## SnSc8Ge3N2 (space group Amm2)
HSE06 results
N(E) within ~0.4 eV of EF: 0.573 states/eV per atom

## ZrHf3Sb2As2 (space group P3m1)
r²SCAN results
N(E) within ~0.4 eV of EF: 0.272 states/eV per atom

## Ti2Nb4Mo8AlAg (space group C2/m)
HSE06 results
N(E) within ~0.4 eV of EF: 0.741 states/eV per atom

## Ti2Se3Te (space group P-6m2), on the lattice of Mo2Se3Te
r2SCAN+D3(BJ) results
N(E) within ~0.4 eV of EF: 0.530 states/eV per atom

## TiNb3S8 (space group P-3m1)
LDA results
N(E) within ~0.4 eV of EF: 0.478 states/eV per atom

## BiYTl2S4 (space group P-1)
HSE06 results
N(E) within ~0.4 eV of EF: 0.212 states/eV per atom

## Ni2Ta2GeSi (space group Pmc21)
r2SCAN+rVV10 results
N(E) within ~0.4 eV of EF: 0.528 states/eV per atom

## Pt3VSe6Te2 (space group P3m1)
r²SCAN results
remark: doubtful: the cells may differ in a second way, such as a distortion that only some of them made, so their differences needn't come from the stated change
N(E) within ~0.4 eV of EF: 0.397 states/eV per atom

## Co8Fe4SiGe3 (space group Pm-3m)
MS1 results
N(E) within ~0.4 eV of EF: 0.443 states/eV per atom
spin polarization near the Fermi level: -25.77 %
max. atomic spin moment ms: 3.074 Bohr magnetons

## Ni2Y7TeSe (space group Imm2), -0.5% uniaxial strain along [001]
PBEsol results
remark: doubtful: the average over energy may be far from the value at the Fermi level itself, and can even change the other way
N(E) within ~0.4 eV of EF: 0.921 states/eV per atom

## SrPtPb (space group P213)
PBEsol results
N(E) within ~0.4 eV of EF: 0.525 states/eV per atom

## MnHf6AsP (space group P-6), no spin
r2SCAN-L results
N(E) within ~0.4 eV of EF: 0.833 states/eV per atom